crystal; symmetry; functional; density of states within about 0.4 eV of the Fermi level [states/eV per atom]
orthorhombic Au7InSn2Sb2; Fmmm; rev-vdW-DF2; 0.440